Calculated properties

Calculations on BaC2CoO6 (space group R-3m, No. 166) (spin polarization neglected) with optB86b-vdW (remark: doubtful: it includes the strain energy of another functional's geometry) yield an energy relative to the ferromagnetic start of 602.1 meV per Co atom.